Computed values

Gd₃OSc [Pm3̄m] (pressure: 3 GPa) was studied in DFT (PBEsol) (remark: not the ground state), where its volume equals 21.6 Å³ per atom.
Within BEEF-vdW, BiMgO₃ [R3̄] (under biaxial strain of +1% in the (101̄0) plane) is found to have a volume of 14.3 Å³ per atom.
Rh2CdMg3 [Cmmm] was studied in DFT (PBEsol), where its volume equals 16.1 Å³ per atom.
Within HSE12s, Al₃As₂InN₂ [P3m1] is found to have a volume of 17.3 Å³ per atom.
Ca₂Ge₃Ru₄SiSr₂ [I4mm] (under biaxial strain of +1.6% in the (001) plane) was studied in r2SCAN meta-GGA, where its volume equals 22.1 Å³ per atom.
Within DFT-LDA, SSeTl₄ [C2/m] is found to have a volume of 28.6 Å³ per atom.
In4Al4NAs7 [R3m] (at 3 GPa) was studied in MACE-MPA-0+D3(BJ) (machine-learned potential), where its volume equals 22.8 Å³ per atom.
Within MACE-MPA-0 (machine-learned potential), Co3ZnC [Pm-3m] is found to have a volume of 10.4 Å³ per atom.
Hf₃Sn [Pm3̄n] was studied in optB88-vdW, where its volume equals 21.6 Å³ per atom.
Ge₂In₂La [P3̄m1] was studied in BEEF-vdW, where its volume equals 27.2 Å³ per atom.
Au₂CdSSeSnTe₂ [Cm] was studied in r2SCAN meta-GGA, where its volume equals 29.1 Å³ per atom.
AlSi₃Sr₂ [P6̄m2] was studied in HSE06 hybrid DFT, where its volume equals 23.7 Å³ per atom.
PtTeY₂ [R3m] was studied in rev-vdW-DF2, where its volume equals 27.3 Å³ per atom.
Within HSE06 hybrid DFT, MoW₂ [P4/mmm] is found to have a volume of 15.7 Å³ per atom.
Within SCAN+rVV10, NP [C2/m] is found to have a volume of 19.6 Å³ per atom.
alpha-N [Pa3̄] (pressure: 1.5 GPa) was studied in r²SCAN+rVV10, where its volume equals 16.2 Å³ per atom.